First-principles data

At the DFT-HSE06 level, the $\mathrm{Be_{B}}$-$\mathrm{V_{N}}$ complex in h-BN (P6$_{3}$/mmc) (at the measured lattice, charge +1, spin 1/2, about Cs symmetry, nucleus: N with 3 B at 1.38 to 1.48 Å, 1.38 Å from the atom with the most spin, mean of 2 alike, the lower in isotropic coupling's size of 2 such) (remark: this charge is never the stable one) shows a principal ¹⁴N hyperfine value (smallest in size) of 2.29 MHz, a principal ¹⁴N hyperfine value (middle in size) of 3.47 MHz, a principal ¹⁴N hyperfine value (largest in size) of 7.84 MHz and a core-polarization part of the isotropic ¹⁴N hyperfine coupling of -0.71 MHz.